First-principles data

Crystal & Space group & Functional & Result \\
\hline
Pd$_6$BiSe & R$\bar{3}$m, No. 166 & DFT-r2SCAN & number of electrons in occupied 4p states per Se atom 4.2; occupied Se 4p band center relative to the Fermi level -5.02 eV \\
C$_{11}$H$_{15}$BO$_3$ & P$\bar{1}$, No. 2 & r²SCAN+rVV10 & number of electrons in occupied 2p states per C atom 2.9; occupied C 2p band centre relative to the VBM -4.04 eV; number of electrons in occupied 1s states per H atom 0.7; occupied H 1s band centre relative to the VBM -5.15 eV; number of electrons in occupied 2p states per B atom 1.3; occupied B 2p band centre relative to the VBM -4.39 eV \\
SrMnIrSi$_2$ & I$\bar{4}$m2, No. 119 & DFT-r2SCAN & number of electrons in occupied 3d states per Mn atom 5.8; occupied Mn 3d band center relative to the Fermi level -2.88 eV; number of electrons in occupied 5d states per Ir atom 8.2; occupied Ir 5d band center relative to the Fermi level -3.46 eV; number of electrons in occupied 3p states per Si atom 3.2; occupied Si 3p band center relative to the Fermi level -3.46 eV \\
Ag$_3$Zn$_2$Ga$_6$ & R$\bar{3}$m, No. 166 & DFT-r2SCAN & number of electrons in occupied 4p states per Ga atom 2.3; occupied Ga 4p band center relative to the Fermi level -4.06 eV \\
CoSn4 & I41/acd & DFT-r2SCAN & number of electrons in occupied 3d states per Co atom 8.1; occupied Co 3d band center relative to the Fermi level -1.59 eV; number of electrons in occupied 5s states per Sn atom 1.5; occupied Sn 5s band center relative to the Fermi level -7.14 eV; number of electrons in occupied 5p states per Sn atom 2.5; occupied Sn 5p band center relative to the Fermi level -3.50 eV \\
CaFe$_2$Ge$_2$ & C2/m, No. 12 & DFT-r2SCAN & number of electrons in occupied 3d states per Fe atom 6.7; occupied Fe 3d band center relative to the Fermi level -2.81 eV; number of electrons in occupied 4s states per Ge atom 1.5; occupied Ge 4s band center relative to the Fermi level -9.14 eV; number of electrons in occupied 4p states per Ge atom 3.5; occupied Ge 4p band center relative to the Fermi level -3.12 eV \\
Pd$_2$Ge & P4/nmm, No. 129 & DFT-r2SCAN & number of electrons in occupied 4d states per Pd atom 9.3; occupied Pd 4d band center relative to the Fermi level -3.64 eV; number of electrons in occupied 4s states per Ge atom 1.5; occupied Ge 4s band center relative to the Fermi level -9.50 eV; number of electrons in occupied 4p states per Ge atom 2.7; occupied Ge 4p band center relative to the Fermi level -4.45 eV \\
PdAu$_3$Zn$_8$ & P1, No. 1 & DFT-r2SCAN & number of electrons in occupied 4d states per Pd atom 9.6; occupied Pd 4d band center relative to the Fermi level -3.41 eV; number of electrons in occupied 5d states per Au atom 9.8; occupied Au 5d band center relative to the Fermi level -5.24 eV; number of electrons in occupied 3d states per Zn atom 10; occupied Zn 3d band center relative to the Fermi level -7.69 eV \\